The (010) surface of Y6Bi3TeSe2 (C2/m) (12.8 Å film) was studied in PBEsol, where its electronic DOS in a window of about ±0.2 eV centered on the Fermi energy equals 0.577 states/eV per atom.

Within LDA, an ultrathin sheet of NbCoTe2 (Cmce) (2 layers) is found to have an electronic DOS in a window of about ±0.2 eV centered on the Fermi energy of 0.851 states/eV per atom.

Within r²SCAN+SOC, Ta2WCu (P4/mmm) is found to have an electronic DOS in a window of about ±0.2 eV centered on the Fermi energy of 0.804 states/eV per atom and an average band velocity magnitude at EF of 3.078 10⁵ m/s.

An ultrathin sheet of WSnS4 (Cm) (1 layer) was studied in r²SCAN+rVV10, where its electronic DOS in a window of about ±0.2 eV centered on the Fermi energy equals 0.273 states/eV per atom.